First-principles data

Compound, Space group, System, Functional, Result
In3Sb2As, I4/mmm, +0.8% [110] uniaxial strain, DFT (PBEsol), density of states N(E) averaged over approximately EF ± 0.2 eV 0.551 states/eV per atom; strain-induced change in total energy 0.347 meV per atom; uniaxial stress σ (positive in tension) 0.868 GPa
Cu6AgNi, P2/m, external pressure of 7.5 GPa, r2SCAN meta-GGA, density of states N(E) averaged over approximately EF ± 0.2 eV 0.335 states/eV per atom
LaAu2Li2, I4/mmm, -1.6% biaxial strain in the (001) plane, HSE06 hybrid DFT, density of states N(E) averaged over approximately EF ± 0.2 eV 0.409 states/eV per atom
TaTiGe2Si2, F222, -, vdW-DF3-opt2, density of states N(E) averaged over approximately EF ± 0.2 eV 0.314 states/eV per atom
Sn4Cu3Co, P-3m1, -, HSE06 hybrid DFT, density of states N(E) averaged over approximately EF ± 0.2 eV 0.296 states/eV per atom
NiCo2Ti3Si3, P3m1, -, DFT (PBEsol), density of states N(E) averaged over approximately EF ± 0.2 eV 0.690 states/eV per atom
Ru4MoNb5, P4/mmm, -, DFT-LDA, density of states N(E) averaged over approximately EF ± 0.2 eV 1.131 states/eV per atom
C40 VSi2, P6222, +1% uniaxial strain along [0001], TPSS, density of states N(E) averaged over approximately EF ± 0.2 eV 0.592 states/eV per atom